Simulation summary

Crystal & Space group & Case & Method & Remark & Result \\
\hline
Ni2Si (dinickel silicide) & Pnma & vacancy-mediated Re diffusion, Ni-site species + V_Ni pair, cell setting b < a < c, chemical-potential range cut off by elemental precipitation or spontaneous vacancies, stability against other compounds not imposed & optB86b-vdW on r2SCAN geometries & the same calculation in r2SCAN missed its lab check; diffusion in real samples may be far faster & activation energy of diffusion with equilibrium vacancies (Ni-rich) 2.80 eV; activation energy of diffusion with equilibrium vacancies (Si-rich) 1.99 eV \\
Ti3SiC2 (titanium silicon carbide) & P6_3/mmc & vacancy-mediated Cd diffusion, substituting for Si, as a complex with a vacant Si site & RPBE on r2SCAN geometries & the same calculation in r2SCAN missed its lab check; diffusion in real samples may be far faster & activation energy of diffusion with equilibrium vacancies (against bulk Si) 2.74 eV \\
ZrSi2 (zirconium disilicide) & Cmcm & vacancy-mediated Y diffusion, substitutional on the Zr site, bound to V_Zr, lattice parameters c < a < b, chemical-potential bounds set by elemental phases or spontaneous vacancies, no competing compounds & PBEsol on r2SCAN geometries & the same calculation in r2SCAN missed its lab check; diffusion in real samples may be far faster & activation energy of diffusion with equilibrium vacancies (Zr-rich) 8.84 eV; activation energy of diffusion with equilibrium vacancies (Si-rich) 6.56 eV \\
CoSi2 & Fm-3m & Sb migration by the vacancy mechanism, on Si's site, paired with a vacancy of Si, rich limits set by the pure elements or spontaneous vacancies, ignoring other compounds & RPBE on r2SCAN geometries & the same calculation in r2SCAN missed its lab check; an upper bound; diffusion in real samples may be far faster & activation energy of diffusion with equilibrium vacancies (Co-rich) 2.62 eV; activation energy of diffusion with equilibrium vacancies (Si-rich) 3.24 eV \\
NiSi (nickel monosilicide) & Pnma & vacancy-mediated Bi diffusion, Si-site species + V_Si pair, cell setting b < a < c, chemical-potential range cut off by elemental precipitation or spontaneous vacancies, stability against other compounds not imposed & PBEsol on r2SCAN geometries & the same calculation in r2SCAN missed its lab check; diffusion in real samples may be far faster & activation energy of diffusion with equilibrium vacancies (Ni-rich) 1.79 eV; activation energy of diffusion with equilibrium vacancies (Si-rich) 2.97 eV \\
W (tungsten) & Pm-3n & vacancy-mediated Zr diffusion, substituting for W, as a complex with a vacant W site & optB86b-vdW on r2SCAN geometries & the same calculation in r2SCAN missed its lab check on differences between solutes & activation energy of diffusion with equilibrium vacancies 6.49 eV; activation energy of diffusion at a fixed vacancy concentration 2.88 eV \\
RhAl (rhodium aluminide) & Pm-3m & vacancy-mediated K diffusion, Al-substitutional, in a pair with V_Al, rich limits at Δμi = 0 or zero vacancy formation energy, whichever is reached first, without other compounds & optB86b-vdW on r2SCAN geometries & the same calculation in r2SCAN missed its lab check; an upper bound; diffusion in real samples may be far faster & activation energy of diffusion with equilibrium vacancies (Rh-rich) 1.86 eV; activation energy of diffusion with equilibrium vacancies (Al-rich) 3.59 eV \\
WC (tungsten carbide) & P-6m2 & vacancy-mediated Pd diffusion, W-substitutional, in a pair with V_W, rich limits at Δμi = 0 or zero vacancy formation energy, whichever is reached first, without other compounds & PBEsol on r2SCAN geometries & the same calculation in r2SCAN missed its lab check; diffusion in real samples may be far faster & activation energy of diffusion with equilibrium vacancies (W-rich) 9.90 eV; activation energy of diffusion with equilibrium vacancies (C-rich) 9.40 eV \\
PtAl2 (platinum dialuminide) & Fm-3m & vacancy-mediated K diffusion, Al-substitutional, in a pair with V_Al, rich limits at Δμi = 0 or zero vacancy formation energy, whichever is reached first, without other compounds & PBEsol on r2SCAN geometries & the same calculation in r2SCAN missed its lab check; diffusion in real samples may be far faster & activation energy of diffusion with equilibrium vacancies (Pt-rich) 1.32 eV; activation energy of diffusion with equilibrium vacancies (Al-rich) 2.62 eV \\
OsAl & Pm-3m & Rh migration by the vacancy mechanism, on Al's site, paired with a vacancy of Al, rich limits set by the pure elements or spontaneous vacancies, ignoring other compounds & RPBE on r2SCAN geometries & the same calculation in r2SCAN missed its lab check; a lower, disordered structure isn't counted; an upper bound; diffusion in real samples may be far faster & activation energy of diffusion with equilibrium vacancies (Os-rich) 5.41 eV; activation energy of diffusion with equilibrium vacancies (Al-rich) 6.13 eV \\
Mo3Si (trimolybdenum silicide) & Pm-3n & vacancy-mediated Zn diffusion, Mo-substitutional, in a pair with V_Mo, rich limits at Δμi = 0 or zero vacancy formation energy, whichever is reached first, without other compounds & r2SCAN & this method missed its lab check; an upper bound; diffusion in real samples may be far faster & activation energy of diffusion with equilibrium vacancies (Mo-rich) 4.09 eV; activation energy of diffusion with equilibrium vacancies (Si-rich) 3.65 eV \\
VN (vanadium nitride) & P-6m2 & vacancy-mediated Cr diffusion, at a V lattice site with a paired V vacancy, rich limits bounded by the pure elements or by spontaneously forming vacancies, no competing compounds included & optB86b-vdW on r2SCAN geometries & the same calculation in r2SCAN missed its lab check; diffusion in real samples may be far faster & activation energy of diffusion with equilibrium vacancies (V-rich) 7.43 eV; activation energy of diffusion with equilibrium vacancies (N-rich) 4.70 eV \\
Os (osmium) & P6_3/mmc & vacancy-mediated Ag diffusion, substituting for Os, as a complex with a vacant Os site & RPBE on r2SCAN geometries & the same calculation in r2SCAN missed its lab check on differences between solutes & activation energy of diffusion with equilibrium vacancies 5.48 eV; activation energy of diffusion at a fixed vacancy concentration 2.41 eV \\
Ti2CN & I41/amd & Y migration by the vacancy mechanism, an ordered alloy, on Ti's site, paired with a vacancy of Ti & RPBE on r2SCAN geometries & the same calculation in r2SCAN missed its lab check; diffusion in real samples may be far faster & activation energy of diffusion with equilibrium vacancies (against bulk Ti) 9.15 eV \\
ScAl & Pm-3m & vacancy-mediated K diffusion, Sc-substitutional, in a pair with V_Sc, rich limits at Δμi = 0 or zero vacancy formation energy, whichever is reached first, without other compounds & RPBE on r2SCAN geometries & the same calculation in r2SCAN missed its lab check; the whole cell distorts, so it may depend on the cell's size; may not be converged with the cell's size; an upper bound; diffusion in real samples may be far faster & activation energy of diffusion with equilibrium vacancies (Sc-rich) 2.53 eV; activation energy of diffusion with equilibrium vacancies (Al-rich) 1.67 eV \\
Ti2AlN & P6_3/mmc & vacancy-mediated Sn diffusion, substituting for Al, as a complex with a vacant Al site & r2SCAN & this method missed its lab check; diffusion in real samples may be far faster & activation energy of diffusion with equilibrium vacancies (against bulk Al) 3.76 eV \\
Ti2N & P42/mnm & Bi migration by the vacancy mechanism, on Ti's site, paired with a vacancy of Ti, rich limits set by the pure elements or spontaneous vacancies, ignoring other compounds & RPBE on r2SCAN geometries & the same calculation in r2SCAN missed its lab check; diffusion in real samples may be far faster & activation energy of diffusion with equilibrium vacancies (Ti-rich) 3.78 eV; activation energy of diffusion with equilibrium vacancies (N-rich) 2.01 eV \\
NbN (niobium nitride) & P-6m2 & vacancy-mediated Ge diffusion, N-substitutional, in a pair with V_N, rich limits at Δμi = 0 or zero vacancy formation energy, whichever is reached first, without other compounds & PBEsol on r2SCAN geometries & the same calculation in r2SCAN missed its lab check; a structure wasn't relaxed in its final electronic state; diffusion in real samples may be far faster & activation energy of diffusion with equilibrium vacancies (Nb-rich) 5.18 eV; activation energy of diffusion with equilibrium vacancies (N-rich) 7.84 eV \\
Ni3Si (trinickel silicide) & Pm-3m & vacancy-mediated Zr diffusion, Ni-substitutional, in a pair with V_Ni, rich limits at Δμi = 0 or zero vacancy formation energy, whichever is reached first, without other compounds & PBEsol on r2SCAN geometries & the same calculation in r2SCAN missed its lab check; diffusion in real samples may be far faster & activation energy of diffusion with equilibrium vacancies (Ni-rich) 2.37 eV; activation energy of diffusion with equilibrium vacancies (Si-rich) 1.66 eV \\
Pd2Si (palladium silicide) & P-62m & vacancy-mediated K diffusion, Pd-substitutional, in a pair with V_Pd, rich limits at Δμi = 0 or zero vacancy formation energy, whichever is reached first, without other compounds & optB86b-vdW on r2SCAN geometries & the same calculation in r2SCAN missed its lab check; diffusion in real samples may be far faster & activation energy of diffusion with equilibrium vacancies (Pd-rich) 2.39 eV; activation energy of diffusion with equilibrium vacancies (Si-rich) 1.38 eV \\
Nb2N & P-31m & V migration by the vacancy mechanism, on Nb's site, paired with a vacancy of Nb, rich limits set by the pure elements or spontaneous vacancies, ignoring other compounds & r2SCAN & this method missed its lab check; diffusion in real samples may be far faster & activation energy of diffusion with equilibrium vacancies (Nb-rich) 5.76 eV; activation energy of diffusion with equilibrium vacancies (N-rich) 4.18 eV \\
Zr & P63/mmc & Au migration by the vacancy mechanism, on Zr's site, paired with a vacancy of Zr & RPBE on r2SCAN geometries & the same calculation in r2SCAN missed its lab check on differences between solutes & activation energy of diffusion with equilibrium vacancies 2.70 eV; activation energy of diffusion at a fixed vacancy concentration 0.65 eV \\
TaN (tantalum nitride) & P-6m2 & vacancy-mediated Ir diffusion, N-substitutional, in a pair with V_N, rich limits at Δμi = 0 or zero vacancy formation energy, whichever is reached first, without other compounds & r2SCAN & this method missed its lab check; diffusion in real samples may be far faster & activation energy of diffusion with equilibrium vacancies (Ta-rich) 5.23 eV; activation energy of diffusion with equilibrium vacancies (N-rich) 7.89 eV \\
Ru2Al3 & I4/mmm & V migration by the vacancy mechanism, on Ru's site, paired with a vacancy of Ru, rich limits set by the pure elements or spontaneous vacancies, ignoring other compounds & optB86b-vdW on r2SCAN geometries & the same calculation in r2SCAN missed its lab check; an upper bound; diffusion in real samples may be far faster & activation energy of diffusion with equilibrium vacancies (Ru-rich) 5.36 eV; activation energy of diffusion with equilibrium vacancies (Al-rich) 3.69 eV \\
AuAl2 (purple plague) & Fm-3m & vacancy-mediated Cd diffusion, Al-substitutional, in a pair with V_Al, rich limits at Δμi = 0 or zero vacancy formation energy, whichever is reached first, without other compounds & PBEsol on r2SCAN geometries & the same calculation in r2SCAN missed its lab check; diffusion in real samples may be far faster & activation energy of diffusion with equilibrium vacancies (Au-rich) 2.16 eV; activation energy of diffusion with equilibrium vacancies (Al-rich) 2.83 eV \\
Ti2AlC & P63/mmc & Pd migration by the vacancy mechanism, on Al's site, paired with a vacancy of Al & RPBE on r2SCAN geometries & the same calculation in r2SCAN missed its lab check; diffusion in real samples may be far faster & activation energy of diffusion with equilibrium vacancies (against bulk Al) 3.45 eV \\
RuTi & Pm-3m & vacancy-mediated Cd diffusion, Ti-substitutional, in a pair with V_Ti, rich limits at Δμi = 0 or zero vacancy formation energy, whichever is reached first, without other compounds & r2SCAN & this method missed its lab check; may not be converged with the cell's size; an upper bound; diffusion in real samples may be far faster & activation energy of diffusion with equilibrium vacancies (Ru-rich) 4.92 eV; activation energy of diffusion with equilibrium vacancies (Ti-rich) 6.62 eV \\
HfB2 (hafnium diboride) & P6/mmm & vacancy-mediated Ta diffusion, Hf-substitutional, in a pair with V_Hf, rich limits at Δμi = 0 or zero vacancy formation energy, whichever is reached first, without other compounds & PBEsol on r2SCAN geometries & the same calculation in r2SCAN missed its lab check; may not be converged with the cell's size; diffusion in real samples may be far faster & activation energy of diffusion with equilibrium vacancies (Hf-rich) 12.22 eV; activation energy of diffusion with equilibrium vacancies (B-rich) 8.98 eV \\
NbSi2 & P6222 & Ti migration by the vacancy mechanism, on Nb's site, paired with a vacancy of Nb, rich limits set by the pure elements or spontaneous vacancies, ignoring other compounds & PBEsol on r2SCAN geometries & the same calculation in r2SCAN missed its lab check; an upper bound; diffusion in real samples may be far faster & activation energy of diffusion with equilibrium vacancies (Nb-rich) 8.60 eV; activation energy of diffusion with equilibrium vacancies (Si-rich) 6.62 eV \\
Ta2C (tantalum hemicarbide) & P-3m1 & vacancy-mediated In diffusion, Ta-substitutional, in a pair with V_Ta, rich limits at Δμi = 0 or zero vacancy formation energy, whichever is reached first, without other compounds & PBEsol on r2SCAN geometries & the same calculation in r2SCAN missed its lab check; diffusion in real samples may be far faster & activation energy of diffusion with equilibrium vacancies (Ta-rich) 8.65 eV; activation energy of diffusion with equilibrium vacancies (C-rich) 7.65 eV \\
ZrC & Fm-3m & Sc migration by the vacancy mechanism, on Zr's site, paired with a vacancy of Zr, rich limits set by the pure elements or spontaneous vacancies, ignoring other compounds & optB86b-vdW on r2SCAN geometries & the same calculation in r2SCAN missed its lab check; a lower path may be missing; diffusion in real samples may be far faster & activation energy of diffusion with equilibrium vacancies (Zr-rich) 12.18 eV; activation energy of diffusion with equilibrium vacancies (C-rich) 10.99 eV \\
Mo3Al & Pm-3n & vacancy-mediated Zn diffusion, Mo-substitutional, in a pair with V_Mo, rich limits at Δμi = 0 or zero vacancy formation energy, whichever is reached first, without other compounds & PBEsol on r2SCAN geometries & the same calculation in r2SCAN missed its lab check; an upper bound; diffusion in real samples may be far faster & activation energy of diffusion with equilibrium vacancies (Mo-rich) 5.88 eV; activation energy of diffusion with equilibrium vacancies (Al-rich) 5.56 eV \\